DFT results

(0001)-oriented 4H-SiC in which every outermost silicon atom carries one hydrogen atom, etch step (*C)3Si• + CF4(g) → (*C)3SiF + CF3(g) (the dangling bond taking F from CF4), 0.98 nm² surface cell | HSE06-D3(BJ)//r2SCAN+rVV10 (remark: on the hexagonally stacked one of this polytype's two terraces) | lowest unoccupied level of the slab (after the step, with any gaseous product gone, relative to vacuum) -3.29 eV
Si(110), with one H on each top Si atom, etch step (*Si)(*SiH)2Si• + SF6(g) → (*Si)(*SiH)2SiF + SF5(g) (the dangling bond taking F from SF6), 1.25 nm² cell | r2SCAN+rVV10 (remark: its k-points omit Γ, so the gap may be too wide) | lowest unoccupied level of the slab (after the step, with any gaseous product gone, relative to vacuum) -3.37 eV
hydroxylated α-cristobalite SiO2(101) (single silanols, 4.9 OH/nm²), reaction O-H* + O-SiH3* → (O)2SiH2* + H2 (later ligand exchange; following O-H* + SiH3(NiPr2) → O-SiH3* + HNiPr2; the grafted Si is bonded to one O of the surface), 1.63 nm² supercell | HSE06-D3(BJ)//r2SCAN+rVV10 | lowest unoccupied level of the slab (after the step, with any gaseous product gone, relative to vacuum) -1.29 eV
Ge(110) surface with each topmost Ge atom bonded to one H atom, etch step (*Ge)(*GeH)2Ge(OH) + H2O(g) + H2O(g) → (*Ge)(*GeH)Ge(OH)2 + *GeH2 + H2O(g) (H2O breaking the Ge-Ge chain bond, with a second H2O as the proton's relay), 1.36 nm² surface cell | r2SCAN+rVV10 (remark: its k-points omit Γ, so the gap may be too wide) | lowest unoccupied level of the slab (after the step, with any gaseous product gone, relative to vacuum) -3.00 eV